First-principles data

Crystal  Symmetry  System  Theory  Remark  Result
Sc11Ti2Cu13O26  P1  far pair  r2SCAN0  doubtful  calculated max. energy gap near E_F 3.556 eV
intermetallic BaGaAl  P4/nmm  neutral Ga on the Al site (Ga(Al)), 24-atom cell, from the pure elements  PBEsol  -  formation energy -0.13 eV